formula & case & functional & remark & Ru 3d5/2 BE (vs. E$_{F}$, one-point calibration to experiment) [eV] & ruthenium 3d5/2 core-electron binding energy shift (ΔCEBE) from the same level in the substrate [eV] & ΔBE_initial(Ru 3d5/2) vs. substrate peak [eV] & final-state term of ΔE$_{B}$(Ru 3d5/2) relative to the substrate peak [eV] \\
\hline
adsorbate-free Ru(0001) & Ru atom (in O2Ru; bonded to 2 O, and to 2 Ru of the surface) of reacted RuO4 (split into O2Ru (on Ru) and 2 × O (on Ru)), at a coverage of 0.99/nm² & r2SCAN ΔSCF on r2SCAN+rVV10 geometries & its lab check passed, but had no case like this; other products may be lower; less sure for a transition metal in a compound & 281.15 & 1.16 & 0.99 & 0.17 \\